Simulation summary

ζ-niobia, As_Nb defect, in the growth that favours it most, with chemical potentials relative to the elements of -2.35 eV for As and -7.36 eV for Nb
functional: r²SCAN with HSE06 band edges
remark: not checked against measurements
defect formation energy of the -2 charge state for EF at the valence band edge: 8.01 eV
ΔHf (EF = E_VBM + Eg/2): 1.60 eV

ferroelectric SBT, Hf_Bi defect, in the growth that favours it most, with chemical potentials relative to the elements of -6.91 eV for Hf and 0 eV for Bi
functional: r²SCAN with HSE06 band edges + a hydrogenic model with r²SCAN's band mass
remark: not checked against measurements
defect formation energy of the 0 charge state for EF at the valence band edge: 2.52 eV

indium(III) phosphide, Co_i defect, in the growth that favours it most, with chemical potentials relative to the elements of -0.38 eV for Co
functional: r²SCAN+rVV10 with HSE06 band edges
remark: a lower state may be missing; the defect may not keep this charge in a larger cell; not checked against measurements
defect formation energy of the +3 charge state for EF at the valence band edge: 1.82 eV

ordered Sc0.125Al0.875N (Cm), P_N defect, an ordered alloy, on the 2a site with 4 Al neighbours at a mean 1.94 Å, in the growth that favours it most, with chemical potentials relative to the elements of -2.08 eV for P and -3.05 eV for N
functional: r²SCAN with HSE06 band edges
remark: not converged with the cell's size; the host itself is unstable; the chemical potentials are unsure; not checked against measurements
defect formation energy of the -1 charge state for EF at the valence band edge: 7.75 eV